bond scission of adsorbed CH2CHCCH that gives CHCHCCH* and H* on iridium (100) | RPBE//rev-vdW-DF2 | forward barrier Ea,fwd, referenced to the adsorbed reactant: 0.38 eV | transition-state energy referenced to the vapor-phase reactant: -2.82 eV
hafnium nitride [Fm-3m, cubic], niobium diffusion by exchange with a vacancy, substitutional on the Hf site, paired with V_Hf | optB86b-vdW on r2SCAN geometries (remark: the same calculation in r2SCAN missed its lab check) | activation energy of diffusion at a fixed vacancy concentration: 4.56 eV
Ge(111)–H (one H per surface Ge) after uptake of 2.4 O per nm², removal of one surface atom as GeO(g), cell area 1.25 nm² | RPBE//r2SCAN+rVV10 (remark: not checked against measurements; an upper bound) | minimum removal energy over the sites sampled, any ligands coming from the surface: 2.92 eV
GaSb (F-43m) with Se on 3.12% of the Sb sites (5.5×10²⁰ cm⁻³), periodic array of neutral dopants, at the undoped r2SCAN+rVV10 lattice, no spin-orbit coupling | DFT (r2SCAN) (remark: the same calculation in HSE06 missed its lab check; the mass is rough, as the band is strongly mixed; the sampled k-points may miss some valleys) | optical (conductivity) effective mass of electrons: 0.193 m_0 | unscreened plasma energy ħω_p: 1.98 eV
reaction RhCp(CO)2(g) + 25/4 O2(g) → Rh(s) + 5 CO2(g) + 2 CO(g) + 5/2 H2O(g) | CCSD(T) with measured sublimation enthalpies | ΔH(298 K) of reaction: -27.19 eV
amorphous 4:1:1 indium-gallium-zinc oxide, O atom (neighbours In at 2.14 Å (which has 5 O), In at 2.20 Å (6 O), In at 2.26 Å (6 O), In at 2.27 Å (5 O); 3.6 Å from the defect) at an O vacancy (charge +2; the missing O was bonded to 3 In; nearest metals In at 2.3 Å, In at 2.4 Å, In at 2.8 Å, In at 3.6 Å and In at 3.6 Å) | r2SCAN with a full core hole (remark: such values missed their lab check; a learned potential made the glass; includes a lasting rearrangement of the glass) | O K-edge XAS onset shift vs. the same atom in the defect-free structure: -0.43 eV | O K-edge XAS centroid shift vs. the same atom in the defect-free structure: -0.16 eV
SiH4 on Si-terminated C54 TiSi2(111) with preadsorbed CH3 (10.3 nm⁻²), A = 1.36 nm² | optB88-vdW//rev-vdW-DF2 (remark: the same calculation in rev-vdW-DF2 missed its lab check on clean surfaces; the surface itself rearranges; a pose with a barely broken bond is lower; an adsorbed state may be short-lived; the layer has a lower arrangement that the search missed; may include a further rebuilding of the surface) | change in adsorbate binding energy from the clean surface (positive = weakened, negative = strengthened): -0.06 eV
gaseous W(CO)4(thf), name: tetracarbonyl(tetrahydrofuran)tungsten | ωB97M-V//ωB97X-D3(BJ) (remark: not checked against measurements; far from the other functionals) | ionization energy (adiabatic): 6.79 eV